With r²SCAN, we obtain for triclinic Al1 Ca1 Ga3 O7 (space group P1) (+2% uniaxial strain along [010]) (remark: without LO-TO splitting) a highest optical phonon frequency at Γ of 878 cm⁻¹.
With r2SCAN+D4, we obtain for MgZnTe2 (space group P-4m2) (remark: without LO-TO splitting) a highest optical phonon frequency at Γ of 305 cm⁻¹.
Calculations on rhombohedral barium fluorosilicate (space group R-3m) (+2% uniaxial strain along [0001]) with PET-MAD-S 1.6 (machine-learned potential) (remark: without LO-TO splitting) yield a highest optical phonon frequency at Γ of 701 cm⁻¹.
With LDA+U, we obtain for rhombohedral palladium dioxide (space group R-3m) (on the lattice of NiO2) (remark: doubtful: it relaxed to a cell whose proportions differ from the given one's by over 8%; without LO-TO splitting) a highest optical phonon frequency at Γ of 662 cm⁻¹.
Calculations on orthorhombic Ag1 Cu1 Zr4 (space group Cmmm) with MACE-MPA-0 (machine-learned potential) (remark: without LO-TO splitting) yield a highest optical phonon frequency at Γ of 195 cm⁻¹.
With PET-MAD-S 1.6 (machine-learned potential), we obtain for Ra2LaSbO6 (space group R-3) (remark: without LO-TO splitting) a highest optical phonon frequency at Γ of 674 cm⁻¹.
Calculations on Sr3YAl8 (space group P3m1) with PET-OMat-S (machine-learned potential) (remark: without LO-TO splitting) yield a highest optical phonon frequency at Γ of 299 cm⁻¹.
Calculations on cubic Hf1 Pd1 Pt1 Zn1 (space group F-43m) with GGA-PBEsol (remark: without LO-TO splitting) yield a highest optical phonon frequency at Γ of 155 cm⁻¹.
With optB88-vdW, we obtain for hexagonal S2 Se2 Ti1 W1 (space group P-6m2) (on the lattice of WNbS2Se2) (remark: without LO-TO splitting) a highest optical phonon frequency at Γ of 400 cm⁻¹.
With GGA-PBEsol, we obtain for tetragonal Co1 Nb2 (space group I4/mcm) (+3% biaxial strain in the (110) plane, other dimensions held) (remark: without LO-TO splitting) a highest optical phonon frequency at Γ of 277 cm⁻¹.
With r²SCAN, we obtain for Ru3Ga (space group I4/mmm) (remark: without LO-TO splitting) a highest optical phonon frequency at Γ of 242 cm⁻¹.
Calculations on trigonal Hf1 S3 Se7 Zr4 (space group P3m1) (+1% uniaxial strain along [11-20]) with CHGNet 0.3.0+D3(BJ) (machine-learned potential) (remark: without LO-TO splitting) yield a highest optical phonon frequency at Γ of 289 cm⁻¹.
Calculations on hexagonal Al5 Cr1 (space group P6<sub>3</sub>22) with GGA-PBEsol (remark: without LO-TO splitting) yield a highest optical phonon frequency at Γ of 438 cm⁻¹.
With PET-OMat-S (machine-learned potential), we obtain for tetragonal Ag2 Rh5 (space group I4/mmm) (remark: without LO-TO splitting) a highest optical phonon frequency at Γ of 222 cm⁻¹.
With r²SCAN, we obtain for rhombohedral Al4 S1 Sb4 Zn1 (space group R3m) (+3.38% shear strain between [0001] and [1-100]) (remark: without LO-TO splitting) a highest optical phonon frequency at Γ of 438 cm⁻¹.
With GGA-PBEsol, we obtain for tetragonal ordered Cd<sub>0.25</sub>Zn<sub>0.75</sub>S (space group P-4m2) (remark: without LO-TO splitting) a highest optical phonon frequency at Γ of 324 cm⁻¹.